First-principles data

Vanadium replacing Ti in MgTiCu4In2 (space group P4/mmm, tetragonal) (1 of 4 replaced) was studied in r²SCAN+SOC, where its electronic density of states near the Fermi level (within about 0.4 eV) equals 0.353 states/eV per atom.

Within DFT-HSE06, hR24-WB3 (space group R-3m, rhombohedral) is found to have an electronic density of states near the Fermi level (within about 0.4 eV) of 0.076 states/eV per atom.

Within MS1, a (0001) slab of Ta2W3Mo2 (space group R-3m, rhombohedral) (12.9 Å thick film) (remark: doubtful: it includes the strain energy of another functional's geometry) is found to have a surface energy per unit area of 4.1 J/m2.

Within DFT-r2SCAN, HfZrTiNi4As2P2 (space group Pm, monoclinic) (remark: doubtful: the average over energy may be far from the value at the Fermi level itself, and can even change the other way) is found to have an electronic density of states near the Fermi level (within about 0.4 eV) of 0.347 states/eV per atom.